Simulation summary

Compound & Space group & System & Method & Shear elastic modulus [GPa] & E [GPa] & expt. \\
\hline
InAg & #62 & - & DFT (r2SCAN) & 22 & 60 & - \\
LiInH4 & I-4 & - & DFT (r2SCAN) & 2.4 & 6 & - \\
Hf3Ni2Ru2Si4 & Imm2 & - & DFT (r2SCAN) & 103 & 264 & - \\
PdCaF$_{6}$ & #148 & - & r²SCAN+rVV10 & 16 & 42 & - \\
VTiC$_{2}$ & #166 & - & DFT (r2SCAN) & 217 & 522 & - \\
Rh$_{2}$CaAs$_{2}$ & #139 & NSP calculation & DFT (r2SCAN) & 38 & 102 & - \\
EuPtAl & Pnma & - & DFT (r2SCAN) & 26 & 72 & - \\
SrBCCl & #64 & - & DFT (r2SCAN) & 49 & 118 & - \\
MnGdB$_{2}$ & #62 & - & DFT (r2SCAN) & 105 & 244 & - \\
Eu$_{2}$SO$_{4}$F$_{2}$ & #15 & - & r²SCAN+rVV10 & 27 & 73 & - \\
Al$_{3}$Au$_{2}$CuSc$_{3}$ & #189 & - & DFT (r2SCAN) & 52 & 135 & - \\
AlCoPr$_{2}$O$_{6}$ & #148 & - & DFT (r2SCAN) & 108 & 276 & - \\
alpha-tin monoxide & #129 & - & r²SCAN+rVV10 & 30 & 74 & - \\
Au$_{2}$HgSiTe$_{4}$ & #23 & - & r²SCAN+rVV10 & 13.9 & 34.7 & - \\
Mo$_{4}$WN$_{3}$ & #187 & - & DFT (r2SCAN) & 102 & 279 & - \\
Be$_{2}$Cr & #227 & - & DFT (r2SCAN) & 167.7 & 348 & - \\
RhHf & #221 & - & DFT (r2SCAN) & 20 & 58 & - \\
InPd$_{2}$La$_{2}$ & #127 & - & DFT (r2SCAN) & 28 & 74 & - \\
Nb3Ga2 & P4/mbm & - & DFT (PBE) & 98 & 246 & - \\
IrCoGe$_{2}$ & #11 & NSP calculation & DFT (r2SCAN) & 61.2 & 164 & - \\
K$_{2}$CN$_{2}$ (potassium cyanamide) & #12 & - & r²SCAN+rVV10 & 15 & 39 & - \\
Cs2SnI2Br4 & I4/mmm & - & DFT (r2SCAN) & 6 & 15 & - \\
Ni$_{7}$Sc$_{3}$Si$_{5}$ & #42 & - & DFT (r2SCAN) & 57.7 & 154 & - \\
V$_{3}$CP & #63 & - & DFT (r2SCAN) & 126 & 321 & - \\
B$_{2}$O$_{3}$ (boron oxide) & #8 & - & r²SCAN+rVV10 & 43.1 & 104 & B2O3 (amorphous): Young's modulus 17 GPa; B2O3 (amorphous, glass): shear modulus 6.55 GPa (298 K) \\
FeCrB$_{2}$O$_{6}$ & #148 & - & r²SCAN+U & 114 & 288 & - \\
Al$_{5}$Cs$_{2}$F$_{17}$ & #65 & - & r²SCAN+rVV10 & 53 & 131 & - \\
quaternary Heusler CoFeMnGe & - & - & DFT (r2SCAN) & 97 & 251 & - \\
YFe3CoB4 & P21/m & - & DFT (r2SCAN) & 101 & 258 & - \\
HgBaNa$_{2}$P$_{2}$ & #26 & - & r²SCAN+rVV10 & 18.7 & 47.8 & - \\
RbP$_{2}$N$_{3}$F$_{2}$ & #157 & - & DFT (r2SCAN) & 34 & 79 & - \\
Mn$_{2}$ReB$_{6}$ & #63 & - & DFT (PBE) & 240 & 568 & - \\